Calculated properties

r²SCAN predicts that ScV2Pt9 (P4/mmm) has a states at Fermi level with spin-orbit coupling of 0.83 per eV per atom and a cohesive energy with spin-orbit coupling of 5.66 eV/atom.